Computed values

thermal atomic layer deposition of Mo on the (110) face of molybdenum from dicarbonyl(η5-cyclopentadienyl)nitrosylmolybdenum and then CH3CH(CH3)OH, doses: 10 Pa for 2 s then 100 Pa for 10 s, with 5 s purges; a mean-field microkinetic model on optB88-vdW//rev-vdW-DF2 (worse than guessing on published processes) (remark: this model missed its lab check; the model has no sink for the precursor's carbon, so any that stays limits growth; no growth of Mo, with solid C favoured; that may be false, as this functional puts deposition too far uphill); net areal density of Mo atoms added per cycle at 100 °C 0.00 atoms/nm²; net areal density of Mo atoms added per cycle at 200 °C 0.00 atoms/nm²; net areal density of Mo atoms added per cycle at 300 °C 0.00 atoms/nm²; net areal density of Mo atoms added per cycle at 400 °C 0.00 atoms/nm²